Calculated properties

## NiZnSn$_2$ (10$\bar{1}$0) surface (space group No. 164), 11.0 Å thick film
LDA results
electronic DOS in a window of about ±0.2 eV centered on the Fermi energy: 0.428 states/eV per atom

## epsilon-TiH$_2$ (101) surface (space group No. 139), 5.0 Å thick film
PBEsol results
electronic DOS in a window of about ±0.2 eV centered on the Fermi energy: 0.682 states/eV per atom